Computed values

r²SCAN predicts that intermetallic Mg8RuIn2 (Immm) has a DOS at the Fermi level of 0.40 per eV per atom.
r²SCAN gives intermetallic Ca2Ni2Au (Immm) a DOS at the Fermi level of 0.45 per eV per atom.
r²SCAN gives intermetallic Mg4Al3 (P63/m) a DOS at the Fermi level of 0.45 per eV per atom.
r²SCAN gives TiNi4Rh (P6/mmm) a DOS at the Fermi level of 0.88 per eV per atom.
r2SCAN+rVV10 predicts that the niobium tungsten selenide Nb3WSe8 (Cm) has a DOS at the Fermi level of 0.15 per eV per atom.
r²SCAN predicts that the magnesium nickel antimonide MgNi7Sb2 (I4/mmm) has a DOS at the Fermi level of 0.73 per eV per atom.
r²SCAN gives MgNiRhGa (F-43m) a DOS at the Fermi level of 0.47 per eV per atom.
r²SCAN gives intermetallic MgInSn6 (P4/mmm) a DOS at the Fermi level of 0.51 per eV per atom.